DFT results

LDA run on V2O5(010) (space group Pmmn, orthorhombic), film 11.6 angstroms in thickness finished: electron affinity = 5.84 eV; vs expt.: V2O5 (Pmmn): electron affinity = 6.46 eV
rev-vdW-DF2 run on CrOCl (space group Pmmn) finished: computed band gap = 0.59 eV; vs expt.: band gap = 2.8 eV (bulk)
LDA run on WC(10-10) (space group P6_3/mmc, hexagonal), film 12.6 angstroms in thickness finished: density of states within about 0.2 eV of the Fermi level = 0.329 states/eV per atom
r²SCAN run on α-CsPbI3 finished: mean electron effective mass = 0.18 m_e
HSE03 run on VSe(11-20) (space group P6_3/mmc, hexagonal), film 3.6 angstroms in thickness (remark: not the ground state) finished: net magnetic moment = 1.50 μB/atom
optB88-vdW run on In3PSb2 (space group P3m1, trigonal) (remark: doubtful) finished: density of states within about 0.4 eV of the Fermi level = 0.065 states/eV per atom
PW91 run on BaSi2 (space group P6/mmm, hexagonal) finished: computed band gap = 0.00 eV; vs expt.: BaSi2 (Pnma): band gap = 1.3 eV
PBEsol run on SrPd5 (space group P6/mmm, hexagonal) finished: density of states within about 0.4 eV of the Fermi level = 0.838 states/eV per atom